First-principles data

A surface Rh atom (bonded to 9 Rh, and to Mo of the adsorbate; 0.1 Å above the adsorbate-free surface's top heavy atom) beside the adsorbed product of the step MoF6 → MoF5* + F* on bare Rh(111) surface (surface coverage 1.01 nm⁻²) was studied in PBEsol ΔSCF on r²SCAN+rVV10 geometries (remark: its lab check passed, but had no case like this; the product may have lower forms), where its Rh 3d5/2 core-level binding energy (CLBE, Fermi-level reference, aligned to one measured peak) equals 307.55 eV and its Rh 3d5/2 binding energy shift relative to the substrate peak equals 0.34 eV.